Simulation summary

Task: estimate the r2SCAN+rVV10 result for one H2O molecule in vitreous GeSe2 (bottleneck geometry for a single cell: centre to nearest atom of the empty glass 2.05 Å, shortest guest–glass separation H···Se 2.26 Å) (remark: not checked against measurements; a learned potential made the glass; a lower path may be missing).
Answer: barrier to permeation (highest point of the easiest path through the glass, relative to the free gas) 0.23 eV, barrier to diffusion (highest point of the easiest path through the glass, relative to the lowest site) 0.79 eV and zero-point correction to the barrier to permeation 0.06 eV

Task: estimate the r2SCAN on r2SCAN+rVV10 geometries result for one NH3 molecule in amorphous SiO_x (x = 1.75) in a supercell of composition Si40O70 (at one cell's bottleneck, in a ring of 7 Si and 7 O atoms, centred 1.78 Å from the nearest atom of the undisturbed glass, closest contact N to Si 1.93 Å) (remark: not checked against measurements; the glass is a bond-switching model).
Answer: barrier to permeation (highest point of the easiest path through the glass, relative to the free gas) 0.66 eV and barrier to diffusion (highest point of the easiest path through the glass, relative to the lowest site) 1.10 eV

Task: estimate the rev-vdW-DF2 on r2SCAN+rVV10 geometries result for one H2O molecule in vitreous LaAlO3 (bottleneck geometry for a single cell: centre to nearest atom of the empty glass 1.14 Å, shortest guest–glass separation H···O 1.40 Å) (remark: not checked against measurements; a learned potential made the glass; bonds of the glass change; for the intact gas, which may also react with the glass; the gas reacts beyond the saddle; one of the path's saddles is unconfirmed, so the barrier may be too low; a lower path may be missing).
Answer: barrier to permeation (highest point of the easiest path through the glass, relative to the free gas) 1.64 eV and barrier to diffusion (highest point of the easiest path through the glass, relative to the lowest site) 2.60 eV

Task: estimate the PBE0-D3(BJ) on r2SCAN+rVV10 geometries result for one He atom in vitreous MgAl2O4 (at one cell's bottleneck, in a ring of 3 Al, 1 Mg and 4 O atoms, centred 1.68 Å from the nearest atom of the undisturbed glass, closest contact He to Al 1.93 Å) (remark: not checked against measurements; a learned potential made the glass).
Answer: barrier to permeation (highest point of the easiest path through the glass, relative to the free gas) 1.49 eV and barrier to diffusion (highest point of the easiest path through the glass, relative to the lowest site) 1.23 eV

Q: What does rev-vdW-DF2 on r2SCAN+rVV10 geometries give for one H2 molecule in vitreous SnO2 (at one cell's bottleneck, in a ring of 4 Sn and 4 O atoms, centred 1.63 Å from the nearest atom of the undisturbed glass, closest contact H to O 1.95 Å) (remark: not checked against measurements; a learned potential made the glass; for the intact gas, which may also react with the glass; a lower path may be missing)?
A: The barrier to permeation (highest point of the easiest path through the glass, relative to the free gas) is 2.56 eV and the barrier to diffusion (highest point of the easiest path through the glass, relative to the lowest site) is 2.08 eV.

Task: estimate the r2SCAN+rVV10 result for one triplet O2 molecule in vitreous MgSiO3 (at one cell's bottleneck, in a ring of 1 Mg, 4 Si and 5 O atoms, centred 1.8 Å from the nearest atom of the undisturbed glass, closest contact O to Mg 2.14 Å) (remark: not checked against measurements; a learned potential made the glass; the search can miss sites where the gas takes an electron or reacts; a lower path may be missing).
Answer: barrier to permeation (highest point of the easiest path through the glass, relative to the free gas) 2.77 eV, barrier to diffusion (highest point of the easiest path through the glass, relative to the lowest site) 2.87 eV and zero-point correction to the barrier to permeation 0.07 eV

Task: estimate the r2SCAN+rVV10 result for one N2 molecule in amorphous CaMgSi2O6 (at one cell's bottleneck, in a ring of 1 Ca, 1 Mg, 3 Si and 5 O atoms, centred 1.49 Å from the nearest atom of the undisturbed glass, closest contact N to O 2.34 Å) (remark: not checked against measurements; a learned potential made the glass; bonds of the glass change; a lower path may be missing).
Answer: barrier to permeation (highest point of the easiest path through the glass, relative to the free gas) 3.25 eV, barrier to diffusion (highest point of the easiest path through the glass, relative to the lowest site) 2.72 eV and zero-point correction to the barrier to permeation 0.07 eV

Task: estimate the rev-vdW-DF2 on r2SCAN+rVV10 geometries result for one HF molecule in normal-density amorphous SiO2 generated by bond switching (at one cell's bottleneck, in a ring of 8 Si and 8 O atoms, centred 1.98 Å from the nearest atom of the undisturbed glass, closest contact H to O 1.60 Å) (remark: not checked against measurements; the glass is a bond-switching model).
Answer: barrier to permeation (highest point of the easiest path through the glass, relative to the free gas) 0.17 eV and barrier to diffusion (highest point of the easiest path through the glass, relative to the lowest site) 0.68 eV

Task: estimate the r2SCAN on r2SCAN+rVV10 geometries result for one triplet O2 molecule in vitreous GeS2 (bottleneck geometry for a single cell: centre to nearest atom of the empty glass 2.62 Å, shortest guest–glass separation O···S 2.84 Å) (remark: not checked against measurements; a learned potential made the glass; the search can miss sites where the gas takes an electron or reacts; the top is approximate, as no saddle converged).
Answer: barrier to permeation (highest point of the easiest path through the glass, relative to the free gas) 0.47 eV and barrier to diffusion (highest point of the easiest path through the glass, relative to the lowest site) 0.51 eV

Task: estimate the r2SCAN+rVV10 result for one Xe atom in vitreous TiSi2O6 (remark: not checked against measurements; a learned potential made the glass).
Answer: barrier to permeation (highest point of the easiest path through the glass, relative to the free gas, median over 5 cells) 2.71 eV and barrier to permeation with zero-point energy (highest point of the easiest path through the glass, relative to the free gas, median over 5 cells) 2.73 eV

Q: What does PBE0-D3(BJ) on r2SCAN+rVV10 geometries give for one Kr atom in vitreous ZrSiO4 (at one cell's bottleneck, in a ring of 3 Zr, 2 Si and 5 O atoms, centred 2.14 Å from the nearest atom of the undisturbed glass, closest contact Kr to O 2.56 Å) (remark: not checked against measurements; a learned potential made the glass; bonds of the glass change)?
A: The barrier to permeation (highest point of the easiest path through the glass, relative to the free gas) is 3.17 eV and the barrier to diffusion (highest point of the easiest path through the glass, relative to the lowest site) is 2.63 eV.

Q: What does r2SCAN on r2SCAN+rVV10 geometries give for one H2O molecule in amorphous GeSe (at one cell's bottleneck, centred 1.66 Å from the nearest atom of the undisturbed glass, closest contact H to Se 2.19 Å) (remark: not checked against measurements; a learned potential made the glass; a lower path may be missing)?
A: The barrier to permeation (highest point of the easiest path through the glass, relative to the free gas) is 1.01 eV and the barrier to diffusion (highest point of the easiest path through the glass, relative to the lowest site) is 1.34 eV.